DFT results

In₂Ga₂AlAs₅ (Imm2); PET-OMAD-S (machine-learned potential); bulk modulus 60 GPa
ordered Mg₀.₂₅Zn₀.₇₅O (P4̄3m); PET-MAD-S 1.6 (machine-learned potential); bulk modulus 140 GPa
AlIn₃B₂P₂As₄ (C2); MACE-MPA-0+D3(BJ) (machine-learned potential); bulk modulus 73 GPa
Ta₄CN₃ (Fmm2); PET-MAD-S 1.6 (machine-learned potential); bulk modulus 263 GPa
LiFe₆Si₄ (R3̄m); PET-OMat-S (machine-learned potential); bulk modulus 182 GPa
BiSbTe₃ (P2/m); MACE-MPA-0+D3(BJ) (machine-learned potential); bulk modulus 38 GPa
BeSiP₂ (R3m); GGA-PBEsol; bulk modulus 94 GPa
W₃Ge₂Si₄ (C2/m); GGA-PBEsol; bulk modulus 218 GPa
Al₄HfZrC₅ (R3m); SevenNet-l3i5 (machine-learned potential); bulk modulus 176 GPa
Si4Ge3C (P-43m); GFN1-xTB (tight binding); bulk modulus 100 GPa
Cs₄AgAu₃O₄ (Fmm2); SevenNet-l3i5 (machine-learned potential); bulk modulus 23 GPa
Hf₂ZrIn₃C₆ (P2/m); PET-OMAD-S (machine-learned potential); bulk modulus 178 GPa